Computed values

| Formula | Symmetry | Case | Theory | Result |
|---|---|---|---|---|
| ordered Sc<sub>0.25</sub>Al<sub>0.75</sub>N | P3m1 | -3% biaxial strain parallel to (0001) | DD-r2SCANH | computed lowest direct band-gap energy E<sub>dir</sub> 4.652 eV |
| Al<sub>2</sub>NiIr<sub>2</sub>FeTi<sub>2</sub> | P-4m2 | - | PBEsol | frequency of the lowest Γ-point optical mode (negative values denote imaginary frequencies) 117.4 cm^-1 |
| NbScSi | P4/nmm | - | r2SCAN-L | computed bandgap energy 0.0 eV |
| Hf<sub>2</sub>Ba<sub>3</sub>O<sub>7</sub> | I4/mmm | - | SevenNet-0 (machine-learned potential) | cell volume per atom 16 Å3/atom |
| ilmenite-type PbCaO<sub>3</sub> | - | - | MACE-MPA-0+D3(BJ) (machine-learned potential) | bulk modulus B<sub>0</sub> 114 GPa |
| Cu<sub>4</sub>AgHf | F-43m | - | HSE06 | Hill-averaged Poisson ratio 0.297; longitudinal sound velocity v<sub>l</sub> (polycrystalline) 4.584 km/s; polycrystalline transverse sound velocity 2.465 km/s; Debye temperature derived from elastic moduli 339.2 K |
| ScYLi<sub>2</sub>I<sub>8</sub> | C2/m | - | GW (G0W0@HSE06) | computed bandgap energy 4.0 eV |
| SrMgAg5 | I-4m2 | -0.75% uniaxial strain along [001] | r2SCAN | frequency of the lowest Γ-point optical mode (negative values denote imaginary frequencies) 65.71 cm^-1 |